{"compound": "MgTiVB2N2", "space_group": "R3m", "method": "r2SCAN", "density [g/cm^3]": 4.59, "energy above the convex hull of competing phases [meV per atom]": 140, "atomization energy per atom [eV atom⁻¹]": 5.83, "D(EF) [per eV per atom]": 0.30}
{"compound": "BaIn2Te4", "space_group": "Cccm", "method": "r2SCAN+rVV10", "density [g/cm^3]": 5.51, "energy above the convex hull of competing phases [meV per atom]": -56, "atomization energy per atom [eV atom⁻¹]": 3.46}
{"compound": "Ti₄Ge₂N₇", "space_group": "R3̄m", "method": "r2SCAN", "density [g/cm^3]": 5.17, "energy above the convex hull of competing phases [meV per atom]": 42, "atomization energy per atom [eV atom⁻¹]": 5.85, "D(EF) [per eV per atom]": 0.25}
{"compound": "Na₃CaFe₂P₃O₁₂", "space_group": "Cmcm", "method": "r2SCAN+U", "density [g/cm^3]": 3.47, "energy above the convex hull of competing phases [meV per atom]": 9}
{"compound": "TiNb2O3", "space_group": "P4/mmm", "method": "r2SCAN", "density [g/cm^3]": 6.47, "energy above the convex hull of competing phases [meV per atom]": 20, "atomization energy per atom [eV atom⁻¹]": 6.75, "D(EF) [per eV per atom]": 0.20}
{"compound": "ZnHgAsBr", "space_group": "Pna2₁", "method": "r2SCAN", "density [g/cm^3]": 5.85, "energy above the convex hull of competing phases [meV per atom]": 6, "atomization energy per atom [eV atom⁻¹]": 2.00}
{"compound": "CaZn3Sb8O16", "space_group": "P2", "method": "r2SCAN+rVV10", "density [g/cm^3]": 5.62, "energy above the convex hull of competing phases [meV per atom]": 43, "atomization energy per atom [eV atom⁻¹]": 4.30}
{"compound": "PtMn₂O₆", "space_group": "Pbcn", "method": "r2SCAN+U", "density [g/cm^3]": 7.66, "energy above the convex hull of competing phases [meV per atom]": 27}
{"compound": "Cu₂YCa₂Si₂S", "space_group": "R3̄m", "method": "r2SCAN", "density [g/cm^3]": 3.90, "energy above the convex hull of competing phases [meV per atom]": 42, "atomization energy per atom [eV atom⁻¹]": 4.57, "D(EF) [per eV per atom]": 0.22}
{"compound": "SrAlGeO₆B", "space_group": "R3̄", "method": "r2SCAN", "density [g/cm^3]": 4.26, "energy above the convex hull of competing phases [meV per atom]": 39}
{"compound": "Nb₅Sc₄C₄N₅", "space_group": "P6₃mc", "method": "r2SCAN", "density [g/cm^3]": 6.28, "energy above the convex hull of competing phases [meV per atom]": 35, "atomization energy per atom [eV atom⁻¹]": 7.10, "D(EF) [per eV per atom]": 0.16}
{"compound": "InHg₂AgS₄", "space_group": "I4̄2m", "method": "r2SCAN+rVV10", "density [g/cm^3]": 6.27, "energy above the convex hull of competing phases [meV per atom]": 23, "atomization energy per atom [eV atom⁻¹]": 2.83}
{"compound": "Ga₂PSe", "space_group": "P6₃mc", "method": "r2SCAN+rVV10", "density [g/cm^3]": 4.64, "energy above the convex hull of competing phases [meV per atom]": 27, "atomization energy per atom [eV atom⁻¹]": 3.65}
{"compound": "MgLi₃Ge₃O₈", "space_group": "R3̄m", "method": "r2SCAN", "density [g/cm^3]": 4.49, "energy above the convex hull of competing phases [meV per atom]": 281, "atomization energy per atom [eV atom⁻¹]": 4.59, "D(EF) [per eV per atom]": 0.10}
{"compound": "V₂LuLaO₆", "space_group": "P2₁", "method": "r2SCAN+U", "density [g/cm^3]": 7.31, "energy above the convex hull of competing phases [meV per atom]": 27}
{"compound": "Ni₄Ba", "space_group": "P3̄", "method": "PBEsol", "density [g/cm^3]": 6.46, "energy above the convex hull of competing phases [meV per atom]": 70, "D(EF) [per eV per atom]": 1.53}
{"compound": "zinc antimonite (ZnSb₂O₄)", "space_group": "P4₂/mbc", "method": "r2SCAN+rVV10", "density [g/cm^3]": 5.82, "energy above the convex hull of competing phases [meV per atom]": -10, "atomization energy per atom [eV atom⁻¹]": 4.19}
{"compound": "Ga₄Zn₃N₆", "space_group": "Pnnm", "method": "r2SCAN", "density [g/cm^3]": 5.46, "energy above the convex hull of competing phases [meV per atom]": 59, "atomization energy per atom [eV atom⁻¹]": 3.78}
{"compound": "MgSb₃", "space_group": "Im3̄m", "method": "r2SCAN+rVV10", "density [g/cm^3]": 5.86, "energy above the convex hull of competing phases [meV per atom]": 136, "atomization energy per atom [eV atom⁻¹]": 2.62, "D(EF) [per eV per atom]": 0.58}
{"compound": "cubic GeTe", "space_group": "Fm-3m", "method": "r2SCAN", "density [g/cm^3]": 6.23, "energy above the convex hull of competing phases [meV per atom]": 70, "atomization energy per atom [eV atom⁻¹]": 3.07, "measured": "density 6.19 g/cm³ (β, cubic); GeTe (R3m): cohesive energy 589 kJ/mol (heats of formation)"}
{"compound": "palladium silicide (Pd₂Si)", "space_group": "Pnma", "method": "r2SCAN", "density [g/cm^3]": 9.39, "energy above the convex hull of competing phases [meV per atom]": -101, "atomization energy per atom [eV atom⁻¹]": 4.97, "D(EF) [per eV per atom]": 0.19, "measured": "Pd2Si (P-62m): density 9.59 g/cm³"}
{"compound": "Hg₅Pd₃Na", "space_group": "P6/mmm", "method": "r2SCAN", "density [g/cm^3]": 11.12, "energy above the convex hull of competing phases [meV per atom]": 31, "atomization energy per atom [eV atom⁻¹]": 1.96, "D(EF) [per eV per atom]": 0.35}
{"compound": "IrRhSb₆", "space_group": "C2/m", "method": "r2SCAN", "density [g/cm^3]": 8.42, "energy above the convex hull of competing phases [meV per atom]": -1, "atomization energy per atom [eV atom⁻¹]": 3.90}
{"compound": "SrRhGa2Al4", "space_group": "P4/mmm", "method": "PBEsol", "density [g/cm^3]": 4.85, "D(EF) [per eV per atom]": 0.30}